DFT results

crystal, symmetry, system, functional, remark, result
InPdRuLi, #216, -, PBEsol+DMFT, -, max. long-lived d moment (PM state) 0.383 μ_B; maximum instantaneous local moment of a d shell 1.515 μ_B; mass enhancement m*/m 1.389
Mn2MgSe2Te, #44, -, PBEsol+DMFT, not the ground state, max. long-lived d moment (PM state) 4.834 μ_B; maximum instantaneous local moment of a d shell 4.851 μ_B
Mn2AsPSe8, #2, -, PBEsol+DMFT, -, max. long-lived d moment (PM state) 2.718 μ_B; maximum instantaneous local moment of a d shell 3.052 μ_B
Ag2CdVTe4, I-42m, -0.5% uniaxial strain along [001], PBEsol+DMFT, -, max. long-lived d moment (PM state) 1.471 μ_B; maximum instantaneous local moment of a d shell 2.260 μ_B; mass enhancement m*/m 2.509
NiBa3O4, #167, [11-20] axis strained uniaxially by -2.4%, PBEsol+DMFT, -, max. long-lived d moment (PM state) 1.879 μ_B; maximum instantaneous local moment of a d shell 1.925 μ_B
MnGa2Se4, I-4, -, PBEsol+DMFT, -, max. long-lived d moment (PM state) 4.810 μ_B; maximum instantaneous local moment of a d shell 4.830 μ_B
PdCl4, #109, -, PBEsol+DMFT, -, max. long-lived d moment (PM state) 0.023 μ_B; maximum instantaneous local moment of a d shell 1.063 μ_B
ScHfTi2C4, P2/m, -, PBEsol+DMFT, -, max. long-lived d moment (PM state) 0.012 μ_B; maximum instantaneous local moment of a d shell 1.445 μ_B; mass enhancement m*/m 1.016
LaRhAl4Si2, P4/mmm, on the lattice of SrRhAl4Si2, PBEsol+DMFT, -, max. long-lived d moment (PM state) 0.000 μ_B; maximum instantaneous local moment of a d shell 1.079 μ_B; mass enhancement m*/m 1.003
ScV3N4, Cmmm, -, PBEsol+DMFT, -, max. long-lived d moment (PM state) 0.604 μ_B; maximum instantaneous local moment of a d shell 1.838 μ_B; mass enhancement m*/m 1.677
Sn4Co, #68, constrained to the AuSn4 lattice, PBEsol+DMFT, -, max. long-lived d moment (PM state) 0.218 μ_B; maximum instantaneous local moment of a d shell 1.417 μ_B; mass enhancement m*/m 1.248
Cr3Si, #225, constrained to the Co3Si lattice, PBEsol+DMFT, -, max. long-lived d moment (PM state) 0.377 μ_B; maximum instantaneous local moment of a d shell 1.966 μ_B; mass enhancement m*/m 1.391
VNb2N3, #38, -, PBEsol+DMFT, -, max. long-lived d moment (PM state) 0.072 μ_B; maximum instantaneous local moment of a d shell 1.677 μ_B; mass enhancement m*/m 1.133
Ni2PtSc3, #123, -, PBEsol+DMFT, -, max. long-lived d moment (PM state) 0.072 μ_B; maximum instantaneous local moment of a d shell 1.008 μ_B; mass enhancement m*/m 1.128
L10 NiFe, P4/mmm, +0.5% biaxial strain in the (110) plane, PBEsol+DMFT, -, max. long-lived d moment (PM state) 2.234 μ_B; maximum instantaneous local moment of a d shell 2.586 μ_B
Ti2S3, #71, -, PBEsol+DMFT, -, max. long-lived d moment (PM state) 0.184 μ_B; maximum instantaneous local moment of a d shell 1.520 μ_B; mass enhancement m*/m 1.277
MoTaN2, #36, -, PBEsol+DMFT, -, max. long-lived d moment (PM state) 0.076 μ_B; maximum instantaneous local moment of a d shell 1.667 μ_B; mass enhancement m*/m 1.093
Au2WNb, #47, -, PBEsol+DMFT, -, max. long-lived d moment (PM state) 0.147 μ_B; maximum instantaneous local moment of a d shell 1.739 μ_B; mass enhancement m*/m 1.048
GaCoMn2, #216, -, PBEsol+DMFT, -, max. long-lived d moment (PM state) 3.250 μ_B; maximum instantaneous local moment of a d shell 3.481 μ_B
AuCo2Fe2Ti, #44, "biaxial ε∥ = +1%, (001) plane", PBEsol+DMFT, -, max. long-lived d moment (PM state) 1.899 μ_B; maximum instantaneous local moment of a d shell 2.394 μ_B
C15 TaV2, Fd-3m, -, PBEsol+DMFT, -, max. long-lived d moment (PM state) 0.215 μ_B; maximum instantaneous local moment of a d shell 1.868 μ_B; mass enhancement m*/m 1.165
V2MgO6, #12, "biaxial ε∥ = -2.4%, (010) plane", PBEsol+DMFT, -, max. long-lived d moment (PM state) 0.000 μ_B; maximum instantaneous local moment of a d shell 1.462 μ_B
Zr6TiHf, #65, constrained to the HfTiNb6 lattice, PBEsol+DMFT, -, max. long-lived d moment (PM state) 0.227 μ_B; maximum instantaneous local moment of a d shell 1.648 μ_B; mass enhancement m*/m 1.042
WC-type NbN, P-6m2, -2% biaxial strain in the (10-10) plane, PBEsol+DMFT, -, max. long-lived d moment (PM state) 0.053 μ_B; maximum instantaneous local moment of a d shell 1.564 μ_B; mass enhancement m*/m 1.065